## monoclinic Br6Cs2FrI3 (C2/m)
PET-MAD-S 1.6 (machine-learned potential) results
remark: without LO-TO splitting
ω_max(Γ): 167 cm⁻¹

## orthorhombic FeMnNb4Ta4 (Cmmm), [010] axis strained uniaxially by +1.6%
r²SCAN+SOC results
atomic volume: 16 Å^3/atom

## monoclinic Ba2Nb2O7 (C2/m), [010] axis strained uniaxially by +1.5%
MACE-MPA-0 (machine-learned potential) results
total energy per atom referenced to zero strain: 0.536 meV/atom
uniaxial tensile stress (negative in compression): 0.550 GPa

## BaSrSb2O4Cl2 (Amm2)
PBEsol0 results
theoretical E_g: 4.7 eV